Simulation summary

crystal	symmetry	method	net magnetization [μB/atom]
Pd₅C₃Bi	No. 164	r2SCAN meta-GGA	0.00
orthorhombic Bi2Se3	Pnma	r²SCAN+rVV10	0.00